Calculated properties

| compound | space group | system | theory | remark | result |
|---|---|---|---|---|---|
| OsAl2B2 | P4/mbm | - | DFT (r2SCAN) | - | average volume per atom 10.4 Å^3/atom |
| NaBaTiBiO₆ | F4̄3m, no. 216 | +0.5% biaxial strain in the (001) plane | GW (G0W0@PBE) | - | theoretical minimum direct band gap 2.378 eV |
| Ti₂Ir₃Ru₃ | P3̄m1, no. 164 | - | HSE12s+SOC | - | average volume per atom 13.9 Å^3/atom |
| SrIn₂O₄ | C2/m, no. 12 | - | vdW-DF2 | doubtful: it includes the strain energy of another functional's geometry | formation energy -2.00 eV per atom |
| KNCO | R3m, no. 160 | - | mBJ | - | me* 0.75 m_e |
| FePTe | P2₁/c, no. 14 | - | hybrid DFT (HSE06) | - | average volume per atom 16.2 Å^3/atom |
| V₄CrCo₃ | P4/mmm, no. 123 | +2% biaxial strain in the (001) plane, other dimensions held | DFT-PBEsol | doubtful | strain energy 13.90 meV per atom |
| ordered Sn₁.₅Si₁.₅C₄ | R3m, no. 160 | at 6 GPa | DFT (r2SCAN) | - | density of states within about 0.4 eV of the Fermi energy 0.038 states/eV per atom |